Calculated properties

Crystal, System, Theory, D(E) averaged from about 0.2 eV below to about 0.2 eV above EF [states/eV per atom]
Sc5HfZn6, "(010)-oriented film, approx. thickness: 14 Å, orientation: {110} (parent cubic basis), substitution: Lu for outermost Sc", HSE06, 0.720